Relaxed structures from a DFT study of interstitial H near the interface of amorphous HfO2 on monolayer WSe2

They can include metastable forms and reference structures, such as a clean host or a free molecule. Learned potentials proposed many of the starting structures, and made any amorphous part.

A periodic cell (H17Hf100O208Se64W32, charge -1), relaxed in HSE06+D3(BJ):
421
Lattice="13.1978 11.4296 0 -13.1978 11.4296 0 0 0 20.1295" pbc="T T T"
Se -2.952 3.471 1.55
Se -4.622 6.359 1.532
Se -6.26 9.224 1.55
Se -4.616 12.057 1.533
Se 8.582 12.052 1.548
Se -6.295 14.896 1.525
Se 6.905 14.902 1.532
Se -4.626 17.79 1.528
Se 5.22 17.761 1.548
Se 0.302 3.48 1.574
Se 3.573 3.453 1.59
Se -1.314 6.332 1.571
Se 1.943 6.345 1.603
Se 5.205 6.339 1.559
Se -9.632 9.209 1.562
Se -2.956 9.202 1.556
Se 0.318 9.195 1.595
Se 3.566 9.233 1.618
Se 6.923 9.222 1.571
Se 10.23 9.209 1.566
Se 1.945 12.039 1.618
Se -11.286 12.051 1.568
Se -7.956 12.075 1.555
Se -1.312 12.056 1.578
Se 5.238 12.075 1.605
Se 11.865 12.06 1.579
Se -2.956 14.892 1.553
Se 0.311 14.896 1.578
Se 3.577 14.879 1.6
Se -1.323 17.757 1.556
Se 1.945 17.76 1.583
Se 0.302 20.621 1.568
W -1.34 2.527 3.234
W 1.933 2.511 3.237
W -2.98 5.383 3.191
W 0.296 5.376 3.24
W 3.582 5.367 3.224
W -1.337 8.234 3.227
W -7.95 8.267 3.165
W -4.622 8.259 3.191
W 5.247 8.263 3.197
W 8.571 8.254 3.198
W -9.619 11.098 3.19
W -6.278 11.127 3.193
W -2.979 11.105 3.201
W 6.929 11.124 3.214
W 10.216 11.107 3.223
W -7.942 13.968 3.214
W -4.633 13.957 3.188
W -1.339 13.953 3.235
W 5.263 13.986 3.23
W 8.575 13.963 3.183
W -6.289 16.816 3.151
W -2.983 16.809 3.187
W 0.296 16.806 3.226
W 3.587 16.802 3.217
W 6.914 16.821 3.162
W -1.339 19.66 3.216
W 1.952 19.673 3.224
W 0.297 22.52 3.238
W 1.954 8.245 3.262
W 0.302 11.092 3.264
W 3.601 11.111 3.275
W 1.941 13.945 3.26
Se -4.642 6.342 4.818
Se 5.269 6.333 4.804
Se -6.293 9.21 4.829
Se 6.915 9.201 4.848
Se -7.962 12.046 4.831
Se -6.268 14.929 4.824
Se 6.953 14.941 4.824
Se -4.649 17.756 4.818
Se 5.265 17.789 4.795
Se -3.002 3.493 4.859
Se 0.295 3.477 4.895
Se 3.591 3.46 4.874
Se -1.36 6.329 4.884
Se 1.943 6.321 4.886
Se -9.579 9.202 4.856
Se -2.993 9.205 4.867
Se 0.294 9.181 4.91
Se 3.626 9.186 4.905
Se 10.211 9.191 4.87
Se -11.24 12.032 4.885
Se 1.946 12.048 4.927
Se -4.63 12.063 4.851
Se -1.362 12.053 4.895
Se 5.298 12.088 4.894
Se 8.573 12.078 4.865
Se 11.855 12.053 4.893
Se -3.008 14.918 4.859
Se 0.288 14.919 4.896
Se 3.596 14.915 4.886
Se -1.359 17.757 4.872
Se 1.941 17.766 4.867
Se 0.302 20.609 4.884
H -6.323 12.938 6.357
H -7.362 6.649 7.041
H 5.819 6.701 7.04
H 2.844 5.759 7.145
H 2.827 17.16 7.171
H -4.693 7.031 7.321
O -7.834 14.892 7.268
O 5.432 14.869 7.271
H -4.678 18.485 7.343
H -12.775 11.784 7.525
H 0.381 11.793 7.544
O 3.535 6.133 7.7
O 0.15 10.867 7.708
O 3.545 17.533 7.691
O 0.187 22.287 7.68
O 0.985 2.084 7.769
O -2.216 2.547 7.804
O 0.978 13.549 7.77
O -2.166 13.931 7.849
O -7.046 6.305 7.884
O 6.146 6.361 7.88
O -4.78 7.716 7.993
O 8.443 7.739 8.017
Hf -7.161 13.16 8.02
Hf 5.964 13.167 8.095
O -10.342 9.42 8.197
O 2.829 9.387 8.203
O -9.138 12.403 8.268
O 4.033 12.395 8.274
O 7.968 12.798 8.441
O -0.103 5.025 8.514
O -0.058 16.511 8.468
Hf -0.482 3.135 8.615
O 1.052 7.678 8.558
O -5.141 12.809 8.594
Hf -0.47 14.645 8.617
O 1.085 19.12 8.561
Hf 5.034 4.722 8.715
Hf 4.997 16.15 8.734
O -1.249 8.638 8.912
O -7.119 11.182 8.943
O 6.04 11.151 8.945
O -1.226 20.073 8.93
O -2.504 6.395 9.04
O 3.199 3.815 9.14
Hf 2.999 7.523 9.127
Hf 0.655 9.656 9.112
Hf -10.747 13.34 9.077
Hf 2.415 13.335 9.085
O -2.477 17.824 9.059
Hf 3.046 18.993 9.1
Hf 0.705 21.097 9.096
O 3.178 15.255 9.175
Hf -3.175 8.26 9.315
O -8.14 8.573 9.289
Hf -9.07 10.525 9.275
Hf 4.079 10.489 9.285
Hf 9.939 13.481 9.33
Hf -3.153 19.681 9.348
O 5.003 8.533 9.353
Hf -3.237 13.44 9.364
Hf -6.358 7.484 9.472
Hf 6.842 7.526 9.482
Hf -0.446 6.686 9.565
O 8.778 15.189 9.603
Hf -0.418 18.14 9.574
O 9.884 11.271 9.695
O 5.815 14.33 9.704
O -7.26 14.469 9.676
O -4.355 15.175 9.652
O -5.075 9.186 9.85
O -3.297 11.176 9.754
O -11.054 11.413 9.821
O 2.115 11.414 9.803
O 8.16 9.222 9.877
Hf -5.354 11.229 9.905
Hf 7.82 11.251 9.881
O -1.353 1.357 10.153
O 0.888 2.951 10.226
O 4.057 6.02 10.243
O 0.845 14.331 10.238
O 6.513 16.881 10.189
O -6.687 17.045 10.185
O 4.167 17.581 10.181
O -1.902 3.629 10.338
O -1.827 15.091 10.328
O -1.471 12.755 10.352
Hf -3.265 5.184 10.597
O 1.641 6.255 10.616
O 2.255 9.056 10.631
Hf -3.228 16.621 10.633
O 1.679 17.646 10.625
O 2.288 20.461 10.628
O -4.393 7.024 10.722
O -4.329 18.491 10.773
O -0.135 10.578 10.924
O -0.113 22.01 10.907
Hf 2.418 4.382 10.994
Hf -5.836 14.706 11.038
Hf 7.3 14.772 11.021
Hf 2.339 15.755 11.037
O 8.367 12.896 11.075
O -9.968 13.57 11.111
O 3.191 13.55 11.124
O -0.073 8.02 11.203
O -2.696 8.959 11.231
O -4.763 12.848 11.178
O -0.038 19.452 11.21
O -2.664 20.458 11.244
O -8.866 10.769 11.349
O 4.303 10.774 11.347
Hf 11.207 11.161 11.261
O -1.616 6.063 11.399
Hf -2.032 11.083 11.391
O -1.577 17.507 11.418
O -6.791 7.846 11.564
O 6.406 7.884 11.595
O -6.101 10.482 11.71
O 7.084 10.518 11.697
Hf -0.508 2.669 11.777
Hf -11.489 10.961 11.844
Hf 1.701 10.995 11.829
Hf -0.577 14.045 11.823
Hf 5.262 6.077 11.887
Hf 5.254 17.508 11.896
O -4.344 4.338 12.116
Hf 1.724 7.745 12.131
Hf -4.726 8.727 12.07
Hf 8.48 8.791 12.095
O -4.299 15.783 12.146
Hf 1.76 19.149 12.137
O -6.903 13.314 12.281
O 6.299 13.351 12.322
O 0.921 4.232 12.39
O 3.808 4.679 12.4
Hf -8.806 12.714 12.424
Hf 4.397 12.714 12.424
O 0.865 15.613 12.404
O 3.777 16.134 12.362
O 3.824 7.819 12.476
O -6.811 15.88 12.489
O 6.338 15.873 12.543
O 3.858 19.239 12.482
Hf -7.883 9.371 12.607
Hf 5.29 9.383 12.606
O 11.243 12.731 12.596
O 0.76 1.228 12.658
Hf -1.485 7.636 12.667
O 0.766 12.657 12.655
Hf -1.462 19.092 12.674
O -1.918 12.637 12.813
O -3.808 10.647 12.904
O 9.37 10.663 12.918
Hf -5.547 11.949 13.133
Hf 7.651 11.957 13.146
O 1.361 9.501 13.171
O 1.402 20.887 13.177
O -1.368 3.7 13.335
O -10.245 11.596 13.344
O 2.953 11.602 13.348
O -1.464 15.13 13.324
O -3.438 8.022 13.509
O 0.456 7.074 13.593
O -7.582 11.292 13.63
O 5.599 11.298 13.62
O 0.465 18.44 13.562
O -3.429 19.527 13.559
O -6.014 8.91 13.697
O 7.16 8.963 13.725
O -1.284 9.511 13.678
O -4.65 13.691 13.821
O 8.611 13.667 13.8
O -1.198 20.89 13.763
Hf 7.87 15.635 13.938
Hf -5.338 15.675 13.929
O -9.508 13.899 13.992
O 3.688 13.913 13.975
Hf 0.067 5.033 14.138
O -5.185 6.2 14.117
O 5.247 6.307 14.065
Hf -0.023 16.447 14.107
O -5.209 17.672 14.136
O 5.283 17.741 14.061
Hf -2.612 2.382 14.208
O -1.73 6.176 14.162
O -1.776 17.638 14.164
Hf -2.678 13.822 14.282
Hf 4.276 4.356 14.429
Hf 4.325 15.785 14.409
Hf -11.324 12.951 14.462
Hf 1.872 12.971 14.455
O 2.689 5.6 14.592
O -8.329 8.991 14.631
O 4.81 9.012 14.633
O 2.765 17.024 14.602
Hf -2.953 10.03 14.793
Hf 10.312 9.96 14.79
O 0.637 14.517 14.828
O 0.696 3.114 14.855
O -3.582 4.236 15.146
Hf -6.517 7.529 15.094
Hf 6.622 7.559 15.084
Hf 0.342 9.421 15.057
O -5.496 11.34 15.123
O 7.65 11.469 15.149
O 10.55 11.994 15.102
O -6.963 15.292 15.056
O 6.267 15.289 15.095
Hf 0.407 20.771 15.142
Hf -3.419 6.48 15.162
Hf 3.495 7.301 15.242
O -3.589 15.702 15.168
Hf -3.452 17.923 15.203
O -3.012 12.078 15.339
Hf 3.569 18.721 15.254
O 1.226 11.252 15.443
O -11.974 11.246 15.453
Hf -7.549 10.727 15.57
Hf 5.607 10.773 15.572
O 2.048 8.591 15.772
O 2.234 20.105 15.78
O -3.027 8.349 15.944
O -1.264 10.333 16.02
O -2.974 19.731 16.024
O -1.702 2.604 16.096
O -1.721 14.014 16.131
O -0.07 16.571 16.113
O -0.031 5.173 16.166
O -1.222 21.593 16.19
O -7.951 7.09 16.418
O 5.175 7.123 16.407
O 2.294 2.07 16.483
O 4.227 3.983 16.537
O -5.212 6.834 16.453
O 7.931 6.937 16.462
O 2.267 13.518 16.472
O 4.234 15.396 16.521
O -6.497 9.345 16.604
O 6.618 9.405 16.64
O -7.109 12.57 16.647
O -0.008 19.276 16.644
O 6.038 12.575 16.714
O -0.317 8.018 16.836
O -9.156 11.083 16.818
O 3.992 11.104 16.821
Hf 0.237 3.208 16.913
Hf -4.883 12.204 16.939
O -5.065 14.281 16.877
O 8.106 14.29 16.922
Hf 0.216 14.644 16.894
O 9.559 10.649 16.959
Hf 11.419 11.995 17.043
Hf 8.225 12.208 17.028
Hf -7.005 14.793 17.044
O -2.963 5.813 17.083
O 2.935 6.591 17.061
Hf 6.178 14.83 17.095
O 3.009 18.004 17.073
Hf -3.111 3.706 17.246
O -3.574 10.598 17.2
Hf -1.816 11.998 17.169
O -3.093 17.268 17.16
Hf -3.108 15.162 17.307
Hf -11.245 11.567 17.407
Hf 1.919 11.593 17.409
O 0.077 1.171 17.582
O 0.07 12.618 17.611
Hf 1.658 8 17.825
Hf -2.39 8.895 17.805
Hf -0.757 17.626 17.821
Hf 1.761 19.43 17.817
Hf -0.833 6.102 17.904
O 9.952 13.068 17.917
Hf -2.622 20.431 17.891
O -3.237 13.116 18.025
O -6.753 16.565 17.997
Hf 3.211 3.096 18.087
Hf 3.191 14.566 18.075
O -1.295 15.588 18.141
O 6.463 16.561 18.067
O -1.303 4.079 18.167
Hf 4.694 6.448 18.207
Hf 4.765 17.897 18.237
Hf -5.017 6.431 18.337
O 1.383 9.95 18.297
Hf -5.086 17.83 18.316
O 1.399 21.363 18.279
O 1.416 3.735 18.386
Hf -8.102 11.924 18.432
O 1.402 15.213 18.353
O -5.884 11.474 18.538
Hf 5.026 11.951 18.458
O -4.319 8.363 18.616
Hf -6.1 9.425 18.558
Hf 6.932 9.4 18.611
O 7.277 11.446 18.614
O -7.97 14.004 18.645
O 8.774 8.405 18.683
O -1.436 10.523 18.71
O 5.193 14.019 18.682
O 11.521 10.652 18.766
O -10.073 12.545 18.791
O 3.077 12.582 18.793
O -1.818 18.967 18.822
O -4.175 4.576 18.929
O 0.792 6.607 18.873
O -1.929 7.391 18.933
O -6.712 7.485 18.919
O 6.395 7.454 18.93
O 3.567 8.045 18.939
H -0.49 10.395 18.896
O 0.825 18.057 18.862
O 3.668 19.507 18.933
O -4.247 15.987 18.96
O 3.602 4.954 19.142
H -9.021 8.907 19.142
O 3.621 16.402 19.142
H -0.77 21.939 19.065
H 2.683 5.257 19.247
H 4.038 8.877 19.182
O -7.922 10.078 19.158
O 5.157 10.1 19.2
H 2.708 16.73 19.231
H -4.765 15.402 19.521
H 8.501 15.428 19.493
